rev-vdW-DF2 gives solid Bi(C9H18NSe2)3 (C9H18NSe2 has SMILES CCCCN(CCCC)C(=[Se])[Se-]) (molecular crystal, space group P-1, 4 formula units per primitive cell, an ordered model of a disordered crystal) a mean r(Bi–Se) of 2.964 Å, a closest intermolecular H···H contact of 2.05 Å, a shortest intermolecular C···H distance of 2.71 Å, a shortest intermolecular Se···H distance of 2.87 Å and a shortest intermolecular Bi···Se distance of 3.25 Å.